Calculated properties

HISS gives BaPPd in P2_13, no. 198 a density of states within about 0.4 eV of the Fermi level of 0.336 states/eV per atom.
r²SCAN+SOC gives GeTa2 in Pnma, no. 62 a density of states within about 0.4 eV of the Fermi level of 0.318 states/eV per atom.